- film of rhombohedral Al₂O₃ (0001) on InP (111)A, lattice match 2: r2SCAN+rVV10 work of separation 1.12 J m⁻², minimum atom–atom distance between film and substrate 2.36 angstrom, interface dipole -0.694 eV
- Im-3m Mo(110) on P63/mmc MnAs(10-10): r2SCAN+rVV10 work of separation 3.07 J m⁻², minimum atom–atom distance between film and substrate 2.49 angstrom, CPD -0.231 eV
- F-43m AlSb(110) on I-42d AgGaS2(101): r2SCAN+rVV10 work of separation 0.888 J m⁻², minimum atom–atom distance between film and substrate 2.29 angstrom, interface dipole -0.152 eV
- Lu₂O₃ (110)/cubic C (110) heterojunction: r2SCAN+rVV10 with HSE06 band edges valence-band offset (Lu₂O₃ minus C) -1.44 eV, conduction-band offset (Lu₂O₃ minus C) -1.03 eV
- hexagonal MoS₂ (0001)/Bi₂GeTe₄ (0001) heterojunction: r2SCAN+rVV10 with HSE06 band edges valence-band offset (MoS₂ minus Bi₂GeTe₄) -0.562 eV, conduction-band offset (MoS₂ minus Bi₂GeTe₄) 0.541 eV
- Rb₂S (111) with an Al (111) overlayer: r2SCAN+rVV10 with HSE06 band edges (remark: this method failed a lab check: a barrier's change between two metals on one substrate) electron Schottky barrier -0.0534 eV, hole Schottky barrier 3.01 eV
- Fm-3m Al(111) on R-3m Cs2O(0001): r2SCAN+rVV10 minimum atom–atom distance between film and substrate 3.82 angstrom, interface dipole 2.41 eV
- a-AlBN₂/GaN: r2SCAN with hybrid band edges (remark: a learned potential made the glass) hole tunneling barrier -0.473 eV
- cubic ZnS (110)/RuTe₂ (110) heterojunction: r2SCAN+rVV10 with HSE06 band edges valence-band offset (ZnS minus RuTe₂) -0.668 eV, conduction-band offset (ZnS minus RuTe₂) 2.03 eV
- film of NaMgF₃ (010) on trigonal Si₃N₄ (10-10), lattice match 2: r2SCAN+rVV10 work of separation 1.37 J m⁻², minimum atom–atom distance between film and substrate 1.63 angstrom, interface dipole -1.91 eV
- KMgF₃ (100) with a Pd (100) overlayer: r2SCAN+rVV10 with HSE06 band edges (remark: this method failed a lab check: a barrier's change between two metals on one substrate) electron Schottky barrier 4.58 eV, hole Schottky barrier 5.22 eV
- Fm-3m Ag(100) on R32 Ni3Se2(10-11): r2SCAN+rVV10 work of separation 1.45 J m⁻², minimum atom–atom distance between film and substrate 2.71 angstrom, CPD -0.274 eV
- Y2(O2)3 (R-3c): r2SCAN meta-GGA strain ε of the best symmetry-retaining coincidence lattice with Si(111) 16.4 %, minimum coincidence cell area A_min on Si(111) (misfit ≤ 2%) 116 Å², lattice mismatch strain with Si(111) for the best simple match that retains symmetry 16.4 %, misfit strain for the best simple lattice match to Si(111) 16.4 %
- F-43m AlP(110) on I-42d CuAlS2(101): r2SCAN+rVV10 work of separation 0.712 J m⁻², minimum atom–atom distance between film and substrate 2.16 angstrom, interface dipole -0.284 eV
- film of RbF (100) on Sr₂Nb₂O₇ (010): r2SCAN+rVV10 work of separation 0.600 J m⁻², minimum atom–atom distance between film and substrate 2.51 angstrom, interface dipole -2.26 eV
- film of BaF₂ (111) on Si (110), lattice match 2: r2SCAN+rVV10 work of separation 0.852 J m⁻², minimum atom–atom distance between film and substrate 1.72 angstrom, interface dipole -2.42 eV
- AgAlTe₂ (101) with a Pt (111) overlayer: r2SCAN+rVV10 with HSE06 band edges (remark: this method failed a lab check: a barrier's change between two metals on one substrate) electron Schottky barrier 1.40 eV, hole Schottky barrier 0.567 eV
- film of AlN (0001)B on SrMg₂N₂ (0001), lattice match 2: r2SCAN+rVV10 work of separation 3.56 J m⁻², minimum atom–atom distance between film and substrate 1.89 angstrom, interface dipole 5.25 eV
- film of TeO₃ (12-32) on Ag₃AsSe₃ (11-20): r2SCAN+rVV10 work of separation 1.07 J m⁻², minimum atom–atom distance between film and substrate 2.19 angstrom, interface dipole 1.83 eV
- RbI (100) with an Al (100) overlayer: r2SCAN+rVV10 with HSE06 band edges (remark: this method failed a lab check: a barrier's change between two metals on one substrate) electron Schottky barrier 2.37 eV, hole Schottky barrier 2.24 eV
- junction between GaSb₀.₁₂₅As₀.₈₇₅ and AlP on a (001) GaAs substrate: HSE06 + spin-orbit coupling conduction-band offset (AlP minus GaSb0.125As0.875) -0.301 eV, valence-band offset (GaSb0.125As0.875 minus AlP) 1.13 eV, calculated Eg(GaAs₀.₈₇₅Sb₀.₁₂₅) 1.06 eV, calculated Eg(AlP) 1.89 eV
- a-Al₀.₉Si₀.₁N₁.₀₃/4H-SiC: r2SCAN meta-GGA (remark: a learned potential made the glass) gate dielectric density 2.95 g/cc, optical permittivity of the dielectric 4.29
- film of La₂BiO₂ (101) on cubic ZnS (110): r2SCAN+rVV10 (remark: this method failed a lab check: work of separation) work of separation 0.682 J m⁻²
- I41/a HfGeO4(001) on Fm-3m CaO(100): r2SCAN+rVV10 work of separation 0.972 J m⁻², minimum atom–atom distance between film and substrate 2.38 angstrom, interface dipole 0.703 eV